DFT results

4H-SiC, Cl$_{\mathrm{C}}$–Vac$_{\mathrm{Si}}$ complex, 4H polytype, charge 0, spin 1/2, on the hexagonal site of C and the quasi-cubic site of Si, about C1 symmetry, nucleus: Si with 4 C at 1.84 to 1.90 Å, 1.84 Å from the atom with the most spin, the lower in isotropic coupling's size of 2 such | PBEsol on HSE06 geometries (remark: the isotropic part lacks core polarization) | A$_{iso}$(²⁹Si): 17.7 MHz | ²⁹Si anisotropic hyperfine parameter b (with A∥ = a + 2b): -0.92 MHz